Simulation summary

bilayer of GaSe-type GaInS2 (S-In-Ga-S from the bottom) on ZrS2 in AbC AccA stacking, atomic planes listed from the bottom, A/B/C for anions, layers strained to share one in-plane unit cell / HSE06 on r²SCAN+rVV10 geometries (remark: not checked against measurements) / valence band maximum relative to the vacuum above (at 0.21 of the way from Γ to K) -6.562 eV / share of the valence band maximum on layer 1 from the bottom 24 % / share of the valence band maximum on layer 2 from the bottom 76 % / conduction band minimum relative to the vacuum above (at M) -4.660 eV / share of the conduction band minimum on layer 1 from the bottom 99 % / share of the conduction band minimum on layer 2 from the bottom 1 %
bilayer of PtSSe (S-Pt-Se from the bottom) in AbC BcA stacking, stacking listed bottom to top, anions in uppercase / optB86b-vdW (remark: not checked against measurements) / valence band maximum relative to the vacuum above -5.132 eV / conduction band minimum relative to the vacuum above -4.307 eV
monolayer ZrS2 on a polar monolayer of α-In2Se3-type In2Te3, 2×2 on √3×√3 cells, rotated by 30°, the polar layer strained to fit, the polar layer's dipole towards ZrS2, which lies on its fourfold side / r²SCAN+rVV10 (remark: not checked against measurements; rough, as the gap is nearly or fully closed) / valence band maximum relative to the vacuum above (at 0.40 of the way from Γ to K in the supercell's folded zone) -5.300 eV / share of the valence band maximum on layer 1 from the bottom 100 % / share of the valence band maximum on layer 2 from the bottom 0.00 % / conduction band minimum relative to the vacuum above (at Γ in the supercell's folded zone) -5.316 eV / share of the conduction band minimum on layer 1 from the bottom 0.00 % / share of the conduction band minimum on layer 2 from the bottom 100 %
a bilayer of GaSe-type GaInS2 (S-Ga-In-S from the bottom) on PtSe2 in AbC AccA stacking, sites lettered from the bottom, anions in capitals, strained to a common lattice / rev-vdW-DF2 with spin-orbit coupling (remark: not checked against measurements) / valence band maximum relative to the vacuum above (at 0.25 of the way from Γ to K) -5.871 eV / share of the valence band maximum on layer 1 from the bottom 82 % / share of the valence band maximum on layer 2 from the bottom 18 % / conduction band minimum relative to the vacuum above (at 0.48 of the way from Γ to M) -4.755 eV / share of the conduction band minimum on layer 1 from the bottom 92 % / share of the conduction band minimum on layer 2 from the bottom 8 %
bilayer van der Waals heterostructure of MgBr2 on SnSe2 in the antiparallel AbC BaC configuration, atomic planes listed from the bottom, A/B/C for anions, layers strained to share one in-plane unit cell / rev-vdW-DF2 (remark: not checked against measurements) / valence band maximum relative to the vacuum above -6.021 eV / conduction band minimum relative to the vacuum above -5.340 eV
4-layer GaS with AbbA CaaC AbbA BaaB stacking, stacking listed bottom to top, anions in uppercase / rev-vdW-DF2 with spin-orbit coupling (remark: not checked against measurements) / valence band maximum relative to the vacuum above (at 0.07 of the way from Γ to K) -5.927 eV / share of the valence band maximum on layer 1 from the bottom 14 % / share of the valence band maximum on layer 2 from the bottom 37 % / share of the valence band maximum on layer 3 from the bottom 36 % / share of the valence band maximum on layer 4 from the bottom 13 % / conduction band minimum relative to the vacuum above (at Γ) -4.175 eV
single-layer AlInSe2Te with the α-In2Se3 structure, layer sequence Se–Al–Te–In–Se from the bottom, top-tetrahedral reversed form strained to the lattice of the bottom-tetrahedral polar form / DFT (PBEsol) (remark: not checked against measurements; the polar form is unstable) / valence band maximum relative to the vacuum above -4.721 eV / conduction band minimum relative to the vacuum above -4.156 eV
1L-SnS2 on polar 1L-CuGaP2Se6, √3×√3 overlayer rotated by 30° on a 1×1 polar layer strained to match it, the polar layer's out-of-plane polarization pointing into SnS2, which sits on the side holding the Cu / rev-vdW-DF2 (remark: not checked against measurements) / valence band maximum relative to the vacuum above -5.858 eV / conduction band minimum relative to the vacuum above -5.409 eV